First-principles data

Ca2PtRh3Sb4 (P-4m2)
functional: DFT (r2SCAN)
average atomic basin volume of calcium from Bader analysis: 14.7 Å^3
average atomic basin volume of rhodium from Bader analysis: 22.4 Å^3
average atomic basin volume of platinum from Bader analysis: 24.8 Å^3
average atomic basin volume of antimony from Bader analysis: 23.7 Å^3

Hf3VC2As2 (P3m1)
functional: DFT (r2SCAN)
average atomic basin volume of hafnium from Bader analysis: 12.3 Å^3
average atomic basin volume of vanadium from Bader analysis: 9.6 Å^3
average atomic basin volume of carbon from Bader analysis: 14.1 Å^3
average atomic basin volume of arsenic from Bader analysis: 22.0 Å^3

C2NOSc4 (I-4m2)
functional: DFT (r2SCAN)
average atomic basin volume of scandium from Bader analysis: 9.0 Å^3
average atomic basin volume of carbon from Bader analysis: 16.1 Å^3
average atomic basin volume of oxygen from Bader analysis: 12.7 Å^3
average atomic basin volume of nitrogen from Bader analysis: 14.4 Å^3

AlNiPdPt (Pmmm)
functional: DFT (r2SCAN)
average atomic basin volume of nickel from Bader analysis: 11.2 Å^3
average atomic basin volume of palladium from Bader analysis: 16.8 Å^3
average atomic basin volume of platinum from Bader analysis: 20.4 Å^3
average atomic basin volume of aluminum from Bader analysis: 5.5 Å^3

NaCuNpSe3 (Cmcm)
functional: DFT (r2SCAN)
average atomic basin volume of sodium from Bader analysis: 10.5 Å^3
average atomic basin volume of copper from Bader analysis: 14.3 Å^3
average atomic basin volume of neptunium from Bader analysis: 19.9 Å^3
average atomic basin volume of selenium from Bader analysis: 33.7 Å^3

LaPd2 (Cmcm)
functional: DFT (r2SCAN)
average atomic basin volume of lanthanum from Bader analysis: 21.0 Å^3
average atomic basin volume of palladium from Bader analysis: 21.3 Å^3

La4NSn2 (P2_1/m)
functional: DFT (r2SCAN)
average atomic basin volume of lanthanum from Bader analysis: 27.0 Å^3
average atomic basin volume of tin from Bader analysis: 48.6 Å^3
average atomic basin volume of nitrogen from Bader analysis: 16.1 Å^3

F7KVZr (Pnna)
functional: r2SCAN+U
average atomic basin volume of potassium from Bader analysis: 19.7 Å^3
average atomic basin volume of zirconium from Bader analysis: 9.5 Å^3
average atomic basin volume of vanadium from Bader analysis: 10.6 Å^3
average atomic basin volume of fluorine from Bader analysis: 14.4 Å^3

Ba2IrAuGe (P4/nmm)
functional: DFT (r2SCAN)
average atomic basin volume of barium from Bader analysis: 31.4 Å^3
average atomic basin volume of iridium from Bader analysis: 22.6 Å^3
average atomic basin volume of gold from Bader analysis: 44.7 Å^3
average atomic basin volume of germanium from Bader analysis: 25.5 Å^3

AgCl8Na2Os (P2/m)
functional: r2SCAN+rVV10
average atomic basin volume of sodium from Bader analysis: 9.1 Å^3
average atomic basin volume of silver from Bader analysis: 20.2 Å^3
average atomic basin volume of osmium from Bader analysis: 13.2 Å^3
average atomic basin volume of chlorine from Bader analysis: 29.8 Å^3

LuMo2NaO8 (I-4)
functional: DFT (r2SCAN)
average atomic basin volume of sodium from Bader analysis: 7.8 Å^3
average atomic basin volume of lutetium from Bader analysis: 11.7 Å^3
average atomic basin volume of molybdenum from Bader analysis: 9.5 Å^3
average atomic basin volume of oxygen from Bader analysis: 13.6 Å^3

Ge2HfZr (Pmc2_1)
functional: DFT (r2SCAN)
average atomic basin volume of hafnium from Bader analysis: 15.5 Å^3
average atomic basin volume of zirconium from Bader analysis: 15.2 Å^3
average atomic basin volume of germanium from Bader analysis: 21.6 Å^3

orthorhombic PdS2 (Pbca)
functional: r2SCAN+rVV10
average atomic basin volume of palladium from Bader analysis: 17.6 Å^3
average atomic basin volume of sulfur from Bader analysis: 19.8 Å^3

Ge4Ni15Sc (P4/mmm)
functional: DFT (r2SCAN)
average atomic basin volume of scandium from Bader analysis: 9.1 Å^3
average atomic basin volume of nickel from Bader analysis: 11.1 Å^3
average atomic basin volume of germanium from Bader analysis: 12.4 Å^3

V2Mo3Ru (I41/amd)
functional: DFT (r2SCAN)
average atomic basin volume of vanadium from Bader analysis: 10.6 Å^3
average atomic basin volume of molybdenum from Bader analysis: 15.9 Å^3
average atomic basin volume of ruthenium from Bader analysis: 17.8 Å^3

Ag2Au8Si (Imm2)
functional: DFT (r2SCAN)
average atomic basin volume of silver from Bader analysis: 15.4 Å^3
average atomic basin volume of gold from Bader analysis: 19.3 Å^3
average atomic basin volume of silicon from Bader analysis: 9.7 Å^3

MoRu4V5 (P4/mmm)
functional: DFT (r2SCAN)
average atomic basin volume of vanadium from Bader analysis: 9.5 Å^3
average atomic basin volume of molybdenum from Bader analysis: 16.8 Å^3
average atomic basin volume of ruthenium from Bader analysis: 17.8 Å^3

As2HfO7 (C2/c)
functional: DFT (r2SCAN)
average atomic basin volume of hafnium from Bader analysis: 9.9 Å^3
average atomic basin volume of arsenic from Bader analysis: 7.5 Å^3
average atomic basin volume of oxygen from Bader analysis: 16.5 Å^3

K3O6Os2Rb (P-3)
functional: DFT (r2SCAN)
average atomic basin volume of rubidium from Bader analysis: 26.9 Å^3
average atomic basin volume of potassium from Bader analysis: 21.9 Å^3
average atomic basin volume of osmium from Bader analysis: 27.6 Å^3
average atomic basin volume of oxygen from Bader analysis: 19.9 Å^3

Rb3Sr3IrO8 (R-3m)
functional: DFT (r2SCAN)
average atomic basin volume of rubidium from Bader analysis: 25.0 Å^3
average atomic basin volume of strontium from Bader analysis: 17.9 Å^3
average atomic basin volume of iridium from Bader analysis: 10.6 Å^3
average atomic basin volume of oxygen from Bader analysis: 16.4 Å^3

Ba6Se5 (C2/m)
functional: r2SCAN+rVV10
average atomic basin volume of barium from Bader analysis: 32.4 Å^3
average atomic basin volume of selenium from Bader analysis: 43.6 Å^3

AlMoV2 (P4/mmm)
functional: DFT (r2SCAN)
average atomic basin volume of vanadium from Bader analysis: 12.2 Å^3
average atomic basin volume of molybdenum from Bader analysis: 19.6 Å^3
average atomic basin volume of aluminum from Bader analysis: 13.5 Å^3

O11P2W2 (Pnnm)
functional: DFT (r2SCAN)
average atomic basin volume of tungsten from Bader analysis: 8.9 Å^3
average atomic basin volume of phosphorus from Bader analysis: 2.7 Å^3
average atomic basin volume of oxygen from Bader analysis: 15.1 Å^3

Ag2HO14P4Rb3 (P-1)
functional: DFT (r2SCAN)
average atomic basin volume of rubidium from Bader analysis: 25.2 Å^3
average atomic basin volume of silver from Bader analysis: 17.7 Å^3
average atomic basin volume of hydrogen from Bader analysis: 1.1 Å^3
average atomic basin volume of phosphorus from Bader analysis: 3.0 Å^3
average atomic basin volume of oxygen from Bader analysis: 16.6 Å^3

MgNSc3 (Pm)
functional: DFT (r2SCAN)
average atomic basin volume of scandium from Bader analysis: 17.1 Å^3
average atomic basin volume of magnesium from Bader analysis: 27.4 Å^3
average atomic basin volume of nitrogen from Bader analysis: 15.1 Å^3

K2EuSi4O10 (P-1)
functional: DFT (r2SCAN)
average atomic basin volume of potassium from Bader analysis: 21.1 Å^3
average atomic basin volume of europium from Bader analysis: 21.6 Å^3
average atomic basin volume of silicon from Bader analysis: 2.8 Å^3
average atomic basin volume of oxygen from Bader analysis: 18.8 Å^3

BaBr4Mg (I4_1/a)
functional: r2SCAN+rVV10
average atomic basin volume of barium from Bader analysis: 27.2 Å^3
average atomic basin volume of magnesium from Bader analysis: 6.5 Å^3
average atomic basin volume of bromine from Bader analysis: 41.0 Å^3

CoFeP (Pnma)
functional: DFT (r2SCAN)
average atomic basin volume of iron from Bader analysis: 9.7 Å^3
average atomic basin volume of cobalt from Bader analysis: 9.8 Å^3
average atomic basin volume of phosphorus from Bader analysis: 12.8 Å^3

Bi3La6SbTe2 (C2/m)
functional: r2SCAN+rVV10
average atomic basin volume of lanthanum from Bader analysis: 24.9 Å^3
average atomic basin volume of bismuth from Bader analysis: 46.4 Å^3
average atomic basin volume of antimony from Bader analysis: 45.4 Å^3
average atomic basin volume of tellurium from Bader analysis: 44.3 Å^3

Hf3In2Ti3 (Immm)
functional: DFT (r2SCAN)
average atomic basin volume of hafnium from Bader analysis: 22.1 Å^3
average atomic basin volume of titanium from Bader analysis: 15.3 Å^3
average atomic basin volume of indium from Bader analysis: 25.1 Å^3

Ba2LaMoO6 (C2/m)
functional: r2SCAN+U
average atomic basin volume of barium from Bader analysis: 23.6 Å^3
average atomic basin volume of lanthanum from Bader analysis: 17.6 Å^3
average atomic basin volume of molybdenum from Bader analysis: 9.3 Å^3
average atomic basin volume of oxygen from Bader analysis: 14.2 Å^3

CrB-type SrGe (Cmcm)
functional: DFT (r2SCAN)
average atomic basin volume of strontium from Bader analysis: 21.6 Å^3
average atomic basin volume of germanium from Bader analysis: 36.0 Å^3